Q: What does PET-OMAD-S (machine-learned potential) give for ZnAl₄As₄S (space group No. 160)?
A: The volume is 22.2 A^3/atom.

Task: estimate the SevenNet-0 (machine-learned potential) result for Pb₃In₂O₅Se (space group No. 123).
Answer: min. optical phonon freq. at Γ (imag. as negative) -155.6 cm-1

Task: estimate the HSE06 result for K₂CaI₄ (space group No. 139).
Answer: volume 48.3 A^3/atom

Q: What does PBEsol give for MnPtGe (space group No. 194)?
A: The bulk modulus B0 is 152 GPa.